CaIn$_{4}$MgNi$_{2}$ (Amm2), (010)-oriented surface, 6.3 Å film; r²SCAN+rVV10; N(E) within ~0.2 eV of E$_{F}$: 0.589 states/eV per atom